{"formula": "uncovered (110) face of tungsten", "case": "surface W atom (bonded to 10 W, and to Mo of the adsorbate; level with the adsorbate-free surface's top heavy atom) beside reacted MoF6 (split into F4Mo (on W) and 2 × F (on W)), areal coverage of 0.88 per square nanometer", "xc": "RPBE ΔSCF on r2SCAN+rVV10 geometries", "remark": "its lab check passed, but had no case like this; other products may be lower", "binding energy E_b of the tungsten 4f7/2 level with respect to the Fermi energy after calibration to one experimental line [eV]": 31.04, "W 4f7/2 CLS relative to the substrate component [eV]": -0.35}
{"formula": "aqueous cleavage of the Si-O bond of Si(CH3)-O at a corner of the cage Si4O6, whose other corners bear H (a cluster model of a low-k organosilicate) by F⁻", "case": "1 M etchant, 3 more waters treated explicitly, associative channel", "xc": "ωB97M-V/SMD//B3LYP-D4", "remark": "this method missed its lab check", "E_elec(RC) rel. to isolated reactants [kJ mol⁻¹]": -27.3, "electronic energy of the first transition state (Si-F bond formation) relative to the separated reactants [kJ mol⁻¹]": -21.9, "electronic energy of the adduct intermediate relative to the separated reactants [kJ mol⁻¹]": -46.4, "electronic energy of TS2 (Si-O bond cleavage) relative to the separated reactants [kJ mol⁻¹]": -39.6, "ΔE_el(separated reactants → product complex) [kJ mol⁻¹]": -103.0}
{"formula": "metal-insulator-metal stack of monoclinic (010) ZrO2 with (001) TiN electrodes", "case": "Ti atom (bonded to 5 N at 2.01 to 2.13 Å; in the electrode's outer plane) in a stack", "xc": "LAK ΔSCF on r2SCAN geometries", "remark": "atoms' shifts narrowly missed their lab check; one small model of the interface; the stack has a lower, rebuilt form; the stack's own moments are left out", "binding energy of the titanium 2p3/2 core level from the Fermi energy, calibrated using one experimental line [eV]": 454.99, "relative Ti 2p binding energy (mean line inside the electrode set to zero) [eV]": 0.00}
{"formula": "(Mg, Ti)-codoped w-AlN with Mg on 12.5% and Ti on 12.5% of cation sites", "case": "σ = 0, monodomain, single SQS configuration, Al36Mg6Ti6N48", "xc": "r2SCAN+rVV10", "remark": "this method missed its lab check", "piezoelectric modulus d33 [pm/V]": 10.4, "piezoelectric modulus d31 [pm/V]": -3.8, "piezoelectric modulus d15 [pm/V]": -2.2, "d33,f with in-plane substrate clamping, along c [pm/V]": 7.14}
{"formula": "SiHCl3(ads) on clean Rh(111)", "case": "coverage 1.01 per nm², reacted: split into SiCl2 (on Rh), H (on Rh) and Cl (on Rh), 1 Si-H and 1 Si-Cl bonds opened", "xc": "r2SCAN+rVV10", "remark": "this method missed its lab check; other products may be lower", "reactive adsorption energy E_ads vs. gas-phase adsorbate (more negative = stronger binding) [eV]": -3.49}
{"formula": "Lu3Ru", "sg": "Pnma", "case": "r2SCAN-relaxed structure, c < a < b", "xc": "r2SCAN+SOC + Boltzmann transport with a constant mean free path", "remark": "the same calculation in r2SCAN missed its lab check", "Hall carrier density at 295 K from the absolute value of the average Hall coefficient [×10²² cm⁻³]": 0.626, "295 K Hall mobility per nm of MFP [cm²/Vs]": 2.39}
{"formula": "gaseous BaBr⁻", "case": "singlet, anion of: barium monobromide", "xc": "ωB97X-D3(BJ)", "Hirshfeld charge on Ba [e]": -0.48, "Hirshfeld charge on Br [e]": -0.52}
{"formula": "the reaction SiFCH3* → SiCH3* + F* on Ru/Si-terminated CsCl-type RuSi(110)", "xc": "harmonic transition-state theory on optB88-vdW//rev-vdW-DF2", "remark": "the same calculation in rev-vdW-DF2 missed its lab check on barriers; no saddle, and the path may rise further", "decadic logarithm of the forward rate coefficient in s⁻¹ at 200 °C": 6.4, "decadic logarithm of the forward rate coefficient in s⁻¹ at 300 °C": 7.5, "decadic logarithm of the forward rate coefficient in s⁻¹ at 400 °C": 8.3, "log10 of the backward rate constant in site⁻¹ s⁻¹ at 300 °C and unit coverages": 12.4}